DFT results

According to r2SCAN, Ni7Ti6(10-11) [R-3m, no. 166] (8.1 Å thick film) has an average nearest-neighbour interatomic distance of 2.451 Å, a vertical distance between the film's topmost and bottommost nuclei of 7.430 Å and a shortest interatomic distance of 2.337 Å.

According to r2SCAN, TiTl2LiCl6(10-10) [R-3, no. 148] (6.0 Å thick film) has an average nearest-neighbour interatomic distance of 2.441 Å, a vertical distance between the film's topmost and bottommost nuclei of 8.014 Å and a shortest interatomic distance of 2.220 Å.

At the PBEsol level, Sn3In(11-20) [P-6m2, no. 187] (9.9 Å thick film) shows an average nearest-neighbour interatomic distance of 3.100 Å, a vertical distance between the film's topmost and bottommost nuclei of 7.913 Å and a shortest interatomic distance of 3.054 Å.

At the r2SCAN level, Y2BaO2(100) [I4/mmm, no. 139] (7.9 Å thick film) shows an average nearest-neighbour interatomic distance of 2.517 Å, a vertical distance between the film's topmost and bottommost nuclei of 5.774 Å and a shortest interatomic distance of 2.153 Å.

At the PBEsol level, Ga2ZnMn5(100) [I4/mmm, no. 139] (3.8 Å thick film) (remark: doubtful) shows an average nearest-neighbour interatomic distance of 2.434 Å, a vertical distance between the film's topmost and bottommost nuclei of 3.072 Å and a shortest interatomic distance of 2.273 Å.

According to r2SCAN, the (11-20) surface of InBSb2 [P3m1] (6.1 Å film) has an average nearest-neighbour interatomic distance of 2.301 Å, a vertical distance between the film's topmost and bottommost nuclei of 4.787 Å and a shortest interatomic distance of 1.705 Å.

According to HSE06+D3, a sheet of Hf4ZrS10 [C2/m] (2 layers) has an average nearest-neighbour interatomic distance of 2.535 Å, a distance between the outermost atomic planes of 8.920 Å and an average layer spacing d_avg of 6.038 Å.

At the r2SCAN level, PtV7(100) [I4/mmm, no. 139] (10.5 Å thick film) shows an average nearest-neighbour interatomic distance of 2.510 Å, a vertical distance between the film's topmost and bottommost nuclei of 8.461 Å and a shortest interatomic distance of 2.436 Å.